Al2PSbO8 (Cmmm) by PBEsol => static relative permittivity 12.3
Ta2Nb2C3 (R3m) by HSE06 => DOS within ~0.2 eV of EF 0.158 states/eV per atom
In2Ge2Ga2TeSe5 (Amm2) by r²SCAN => ΔHf -0.33 eV atom⁻¹
Be2Zn4Se2Te3S (Cm) by PBEsol => ΔHf -0.54 eV atom⁻¹
Ti3RhZn2 (P4mm) by vdW-DF3-opt1 => DOS within ~0.2 eV of EF 0.709 states/eV per atom
ordered MgSe0.25Te0.75 (R3m), -2.4% biaxial strain in the (0001) plane by PBEsol => lowest ω_opt(Γ) (< 0 if imaginary) 26.11 cm^-1, orientationally averaged electronic relative permittivity εr,∞ 5.498, orientationally averaged refractive index in the long-wavelength limit 2.345, refractive index difference ne − no 0.008
ScGa2 (Cmcm) by LDA => DOS within ~0.2 eV of EF 0.503 states/eV per atom
Al2O3 (P63/mmc) by DD-PBE0 => calculated E_gap 7.82 eV; vs experiment: Al2O3 (α (sapphire), R-3c): band gap = 8.8 eV